First-principles data

Within PBEsol+DMFT, orthorhombic SnCoCuSe4 (Imma, No. 74) (+2% isotropic strain within the (001) plane) is found to have a largest lasting moment of a d shell in the paramagnet of 0.157 μB and a largest instantaneous moment of a d shell of 1.345 μB.

Within PBEsol+DMFT, CrB-type vanadium monoboride (-2.25% strain along the [100] axis, no transverse cell relaxation) is found to have a largest lasting moment of a d shell in the paramagnet of 0.051 μB, a largest instantaneous moment of a d shell of 1.758 μB and a mass enhancement of the quasiparticles of 1.171.

Within PBEsol+DMFT, cubic Ag7Ni (Fm-3m, No. 225) is found to have a largest lasting moment of a d shell in the paramagnet of 0.383 μB, a largest instantaneous moment of a d shell of 0.986 μB and a mass enhancement of the quasiparticles of 1.691.

Within PBEsol+DMFT, orthorhombic Co5W (Cmmm, No. 65) (+2.4% isotropic strain within the (001) plane) is found to have a largest lasting moment of a d shell in the paramagnet of 0.479 μB, a largest instantaneous moment of a d shell of 1.528 μB and a mass enhancement of the quasiparticles of 1.712.

Within PBEsol+DMFT, monoclinic Nb2Y5O12 (C2/m, No. 12) (-1% isotropic strain within the (001) plane) is found to have a largest lasting moment of a d shell in the paramagnet of 0.086 μB, a largest instantaneous moment of a d shell of 1.413 μB and a mass enhancement of the quasiparticles of 1.161.

Within PBEsol+DMFT, hexagonal SnFe3 (P63/mmc, No. 194) (+0.5% isotropic strain within the (10-10) plane) is found to have a largest lasting moment of a d shell in the paramagnet of 1.711 μB, a largest instantaneous moment of a d shell of 2.278 μB and a mass enhancement of the quasiparticles of 4.377.

MnZn3Pt12 (Im-3m) was studied in PBEsol+DMFT, where its largest lasting moment of a d shell in the paramagnet equals 3.912 μB and its largest instantaneous moment of a d shell equals 4.025 μB.

Within PBEsol+DMFT, trigonal Sn2Co4Cr3 (P-3m1, No. 164) (remark: not the ground state) is found to have a largest lasting moment of a d shell in the paramagnet of 3.393 μB and a largest instantaneous moment of a d shell of 3.654 μB.